First-principles data

When the initial uptake of RuO4 after the inhibitor butyl(dimethylamino)dimethylsilane (100 Pa; a layer with a one-molecule gap in each cell wherever it stays, which leaves SiOCH with none) on pristine Ru(0001) against a methylated amorphous SiO2 model of SiOCH bearing 2.8 Si-CH3 and 1.4 OH groups per nm² (precursor partial pressure 10 Pa) is calculated with transition-state theory on r²SCAN+rVV10 (no better than guessing on published processes) (remark: this method missed its lab check on sticking probabilities; first steps on ideal surfaces, not a film's selectivity; one patch of a glass that a learned potential made; the slab may have a lower form; this approach missed its lab check on selectivity; uptake on Ru(0001) may be too high; uptake on SiOCH may be too low), the log10 uptake rate on Ru(0001) minus log10 uptake rate on SiOCH at 150 °C is 13.2, the log10 uptake rate on Ru(0001) minus log10 uptake rate on SiOCH at 250 °C is 11.5 and the log10 uptake rate on Ru(0001) minus log10 uptake rate on SiOCH at 350 °C is 10.2.